First-principles data

Q: What does DFT-r2SCAN give for a neutral gallium monovacancy (VGa) in spinel CdGa2O4 (Fd-3m) (28 atoms/cell)?
A: The mean outward relaxation of the nearest neighbours around the defect is 0.234 angstrom and the largest displacement magnitude among host-lattice atoms is 0.281 angstrom.

Q: What does DFT-PBEsol give for neutral antisite magnesium on the zinc sublattice (MgZn) in Mg2ZnO3 (magnesium zinc oxide) (P-3m1) (24 atoms/cell)?
A: The mean outward relaxation of the nearest neighbours around the defect is -0.022 angstrom and the largest displacement magnitude among host-lattice atoms is 0.022 angstrom.

Task: estimate the DFT (LDA) result for neutral antisite gallium on the phosphorus sublattice (GaP) (next to 2 Al and 2 Ga) in GaAl5P3Sb3 (P1) (24 atoms/cell).
Answer: mean outward relaxation of the nearest neighbours around the defect 0.012 angstrom and largest displacement magnitude among host-lattice atoms 0.146 angstrom

Task: estimate the DFT-PBEsol result for a neutral oxygen monovacancy (v_{O}) (next to 1 Au, 1 Cr and 1 V) in AuCrV2O7 (gold chromium vanadium oxide) (C2) (33 atoms/cell).
Answer: mean outward relaxation of the nearest neighbours around the defect -0.360 angstrom and largest displacement magnitude among host-lattice atoms 1.421 angstrom